Computed values

r²SCAN+rVV10 run on triclinic C14H21NO3Si (P-1) finished: electron density-of-states effective mass = 8.4 m_0, effective density of states at the conduction band edge at 300 K = 6.2e+20 cm⁻³, energy offset of the second conduction band from the first = 0.07 eV, hole mass = 11 m_0, m_h* (DOS) = 8.7 m_0, VB effective density of states at 300 K = 6.5e+20 cm⁻³
DFT-r2SCAN run on Na5Hf2F13 (C2/m) finished: electron density-of-states effective mass = 0.66 m_0, effective density of states at the conduction band edge at 300 K = 1.4e+19 cm⁻³, energy offset of the second conduction band from the first = 0.12 eV, hole mass = 6.3 m_0, m_h* (DOS) = 15 m_0, VB effective density of states at 300 K = 1.5e+21 cm⁻³
r²SCAN+U run on Ca2Mn2Si4O11(OH)4·2H2O (C2) finished: electron density-of-states effective mass = 9.1 m_0, effective density of states at the conduction band edge at 300 K = 6.9e+20 cm⁻³, spacing of the two lowest conduction bands in the spin channel of the CBM = 0.28 eV, separation between the spin-up and spin-down conduction band minima = 1.51 eV, hole mass = 2.5 m_0, m_h* (DOS) = 2.1 m_0
DFT-r2SCAN run on In2WO6 (P212121) finished: electron density-of-states effective mass = 2.4 m_0, effective density of states at the conduction band edge at 300 K = 9.1e+19 cm⁻³, energy offset of the second conduction band from the first = 0.00 eV, hole mass = 7.6 m_0, m_h* (DOS) = 11 m_0, VB effective density of states at 300 K = 8.7e+20 cm⁻³
DFT-r2SCAN run on rhombohedral Mg2Cr3TiS8 (R-3m) finished: electron density-of-states effective mass = 3.7 m_0, effective density of states at the conduction band edge at 300 K = 1.8e+20 cm⁻³, spacing of the two lowest conduction bands in the spin channel of the CBM = 0.00 eV, separation between the spin-up and spin-down conduction band minima = 0.04 eV, hole mass = 2.0 m_0, m_h* (DOS) = 4.0 m_0
r²SCAN+rVV10 run on C10H12N2O2S (P-1) finished: electron density-of-states effective mass = 6.5 m_0, effective density of states at the conduction band edge at 300 K = 4.2e+20 cm⁻³, energy offset of the second conduction band from the first = 0.06 eV, hole mass = 14 m_0, m_h* (DOS) = 12 m_0, VB effective density of states at 300 K = 1e+21 cm⁻³
r²SCAN+rVV10 run on orthorhombic Rb5GdO4 (Pmmn) finished: electron density-of-states effective mass = 0.35 m_0, effective density of states at the conduction band edge at 300 K = 5.2e+18 cm⁻³, spacing of the two lowest conduction bands in the spin channel of the CBM = 1.49 eV, separation between the spin-up and spin-down conduction band minima = 0.03 eV, hole mass = 5.0 m_0, m_h* (DOS) = 5.7 m_0
r²SCAN+rVV10 run on cubic Tl2CuRhBr6 (Fm-3m) finished: electron density-of-states effective mass = 0.74 m_0, effective density of states at the conduction band edge at 300 K = 1.6e+19 cm⁻³, energy offset of the second conduction band from the first = 2.15 eV, hole mass = 0.84 m_0, m_h* (DOS) = 6.7 m_0, VB effective density of states at 300 K = 4.3e+20 cm⁻³
DFT-r2SCAN run on monoclinic Pb2TiF8 (C2/m) finished: electron density-of-states effective mass = 17 m_0, effective density of states at the conduction band edge at 300 K = 1.8e+21 cm⁻³, energy offset of the second conduction band from the first = 0.13 eV, hole mass = 1.5 m_0, m_h* (DOS) = 1.7 m_0, VB effective density of states at 300 K = 5.7e+19 cm⁻³
DFT-r2SCAN run on monoclinic CmPN2 (C2/c) finished: electron density-of-states effective mass = 1.1 m_0, effective density of states at the conduction band edge at 300 K = 3e+19 cm⁻³, spacing of the two lowest conduction bands in the spin channel of the CBM = 0.44 eV, hole mass = 1.5 m_0, m_h* (DOS) = 5.1 m_0, VB effective density of states at 300 K = 2.9e+20 cm⁻³
r²SCAN+U run on monoclinic AgV(SO4)2 (C2/m) finished: electron density-of-states effective mass = 3.3 m_0, effective density of states at the conduction band edge at 300 K = 1.5e+20 cm⁻³, spacing of the two lowest conduction bands in the spin channel of the CBM = 2.06 eV, separation between the spin-up and spin-down conduction band minima = 1.30 eV, hole mass = 3.2 m_0, m_h* (DOS) = 2.1 m_0
r²SCAN+rVV10 run on tetragonal Rb2SnBr2Cl4 (I4/mmm) finished: electron density-of-states effective mass = 0.43 m_0, effective density of states at the conduction band edge at 300 K = 7.2e+18 cm⁻³, energy offset of the second conduction band from the first = 3.58 eV, hole mass = 1.6 m_0, m_h* (DOS) = 4.3 m_0, VB effective density of states at 300 K = 2.2e+20 cm⁻³
r²SCAN+U run on triclinic Ca2CrTa2O8 (P-1) finished: electron density-of-states effective mass = 11 m_0, effective density of states at the conduction band edge at 300 K = 8.6e+20 cm⁻³, spacing of the two lowest conduction bands in the spin channel of the CBM = 0.23 eV, m_h* (DOS) = 27 m_0, VB effective density of states at 300 K = 3.5e+21 cm⁻³, E(VB) − E(VB−1) in the spin channel of the valence-band maximum = 0.40 eV
DFT-r2SCAN run on tetragonal NaAgSe (P4/nmm) finished: electron density-of-states effective mass = 0.13 m_0, effective density of states at the conduction band edge at 300 K = 1.1e+18 cm⁻³, energy offset of the second conduction band from the first = 2.95 eV, hole mass = 0.67 m_0, m_h* (DOS) = 2.0 m_0, VB effective density of states at 300 K = 6.9e+19 cm⁻³
DFT-r2SCAN run on monoclinic Ag5Br2F3 (C2/m) finished: electron density-of-states effective mass = 0.29 m_0, effective density of states at the conduction band edge at 300 K = 3.9e+18 cm⁻³, energy offset of the second conduction band from the first = 3.20 eV, hole mass = 1.3 m_0, m_h* (DOS) = 2.9 m_0, VB effective density of states at 300 K = 1.2e+20 cm⁻³
DFT-r2SCAN run on tetragonal SrCl2F8 (I422) finished: electron density-of-states effective mass = 1.7 m_0, effective density of states at the conduction band edge at 300 K = 5.8e+19 cm⁻³, energy offset of the second conduction band from the first = 0.19 eV, hole mass = 42 m_0, m_h* (DOS) = 25 m_0, VB effective density of states at 300 K = 3.2e+21 cm⁻³
DFT-r2SCAN run on cubic TaPtAl (F-43m) finished: electron density-of-states effective mass = 0.53 m_0, effective density of states at the conduction band edge at 300 K = 9.8e+18 cm⁻³, energy offset of the second conduction band from the first = 0.47 eV, hole mass = 0.34 m_0, m_h* (DOS) = 3.1 m_0, VB effective density of states at 300 K = 1.4e+20 cm⁻³
DFT-r2SCAN run on orthorhombic Li2AgPbF8 (Cmmm) finished: electron density-of-states effective mass = 23 m_0, effective density of states at the conduction band edge at 300 K = 2.8e+21 cm⁻³, spacing of the two lowest conduction bands in the spin channel of the CBM = 0.91 eV, hole mass = 6.7 m_0, m_h* (DOS) = 16 m_0, VB effective density of states at 300 K = 1.5e+21 cm⁻³
r²SCAN+rVV10 run on Cd2GeI6 (R-3m) finished: electron density-of-states effective mass = 1.2 m_0, effective density of states at the conduction band edge at 300 K = 3.4e+19 cm⁻³, energy offset of the second conduction band from the first = 0.05 eV, hole mass = 1.4 m_0, m_h* (DOS) = 4.9 m_0, VB effective density of states at 300 K = 2.7e+20 cm⁻³
DFT-r2SCAN run on monoclinic Zn4MnS5 (Cm) finished: electron density-of-states effective mass = 0.27 m_0, effective density of states at the conduction band edge at 300 K = 3.5e+18 cm⁻³, spacing of the two lowest conduction bands in the spin channel of the CBM = 0.34 eV, hole mass = 1.2 m_0, m_h* (DOS) = 1.8 m_0, VB effective density of states at 300 K = 6.2e+19 cm⁻³
r²SCAN+rVV10 run on triclinic Ag2SiTeS4 (P1) finished: electron density-of-states effective mass = 2.3 m_0, effective density of states at the conduction band edge at 300 K = 8.7e+19 cm⁻³, energy offset of the second conduction band from the first = 0.65 eV, hole mass = 1.1 m_0, m_h* (DOS) = 1.8 m_0, VB effective density of states at 300 K = 6.1e+19 cm⁻³
DFT-r2SCAN run on Ca2RuF8 (C2/m) finished: electron density-of-states effective mass = 28 m_0, effective density of states at the conduction band edge at 300 K = 3.6e+21 cm⁻³, spacing of the two lowest conduction bands in the spin channel of the CBM = 0.02 eV, m_h* (DOS) = 28 m_0, VB effective density of states at 300 K = 3.6e+21 cm⁻³, E(VB) − E(VB−1) in the spin channel of the valence-band maximum = 0.72 eV
r²SCAN+rVV10 run on monoclinic C16H6Cl2N4 (P2_1/c) finished: electron density-of-states effective mass = 3.6 m_0, effective density of states at the conduction band edge at 300 K = 1.7e+20 cm⁻³, energy offset of the second conduction band from the first = 0.00 eV, hole mass = 3.8 m_0, m_h* (DOS) = 5.3 m_0, VB effective density of states at 300 K = 3e+20 cm⁻³
r²SCAN+rVV10 run on monoclinic AgBSe2 (Cm) finished: electron density-of-states effective mass = 0.42 m_0, effective density of states at the conduction band edge at 300 K = 6.9e+18 cm⁻³, energy offset of the second conduction band from the first = 0.98 eV, hole mass = 0.47 m_0, m_h* (DOS) = 0.86 m_0, VB effective density of states at 300 K = 2e+19 cm⁻³
r²SCAN+rVV10 run on monoclinic Ca2YPaSb4 (P2/m) finished: electron density-of-states effective mass = 0.61 m_0, effective density of states at the conduction band edge at 300 K = 1.2e+19 cm⁻³, energy offset of the second conduction band from the first = 0.02 eV, hole mass = 0.60 m_0, m_h* (DOS) = 0.94 m_0, VB effective density of states at 300 K = 2.3e+19 cm⁻³
r²SCAN+U run on CaZnVF6 (P-31c) finished: electron density-of-states effective mass = 0.36 m_0, effective density of states at the conduction band edge at 300 K = 5.5e+18 cm⁻³, spacing of the two lowest conduction bands in the spin channel of the CBM = 1.27 eV, separation between the spin-up and spin-down conduction band minima = 0.18 eV, m_h* (DOS) = 40 m_0, VB effective density of states at 300 K = 6.4e+21 cm⁻³
r²SCAN+U run on cubic Cs2CaMnF6 (Fm-3m) finished: electron density-of-states effective mass = 0.29 m_0, effective density of states at the conduction band edge at 300 K = 4e+18 cm⁻³, spacing of the two lowest conduction bands in the spin channel of the CBM = 1.37 eV, separation between the spin-up and spin-down conduction band minima = 0.43 eV, hole mass = 6.0 m_0, m_h* (DOS) = 16 m_0
DFT-r2SCAN run on rhombohedral Li2Mg3GeSi (R3m) finished: electron density-of-states effective mass = 0.66 m_0, effective density of states at the conduction band edge at 300 K = 1.3e+19 cm⁻³, energy offset of the second conduction band from the first = 0.70 eV, hole mass = 0.34 m_0, m_h* (DOS) = 1.8 m_0, VB effective density of states at 300 K = 6.2e+19 cm⁻³
r²SCAN+U run on monoclinic Bi2ZnCrO6 (Cm) finished: electron density-of-states effective mass = 8.3 m_0, effective density of states at the conduction band edge at 300 K = 6e+20 cm⁻³, spacing of the two lowest conduction bands in the spin channel of the CBM = 1.25 eV, hole mass = 6.2 m_0, m_h* (DOS) = 7.4 m_0, VB effective density of states at 300 K = 5e+20 cm⁻³
r²SCAN+rVV10 run on C22H12S2 (P1) finished: electron density-of-states effective mass = 5.2 m_0, effective density of states at the conduction band edge at 300 K = 2.9e+20 cm⁻³, energy offset of the second conduction band from the first = 0.14 eV, hole mass = 5.1 m_0, m_h* (DOS) = 3.8 m_0, VB effective density of states at 300 K = 1.9e+20 cm⁻³
r²SCAN+rVV10 run on rhombohedral C12H18 (R-3) finished: electron density-of-states effective mass = 15 m_0, effective density of states at the conduction band edge at 300 K = 1.5e+21 cm⁻³, energy offset of the second conduction band from the first = 0.18 eV, hole mass = 1.6 m_0, m_h* (DOS) = 4.7 m_0, VB effective density of states at 300 K = 2.6e+20 cm⁻³
r²SCAN+rVV10 run on monoclinic C4H5O2N3 (P2_1) finished: electron density-of-states effective mass = 3.3 m_0, effective density of states at the conduction band edge at 300 K = 1.5e+20 cm⁻³, energy offset of the second conduction band from the first = 0.46 eV, hole mass = 4.0 m_0, m_h* (DOS) = 5.0 m_0, VB effective density of states at 300 K = 2.8e+20 cm⁻³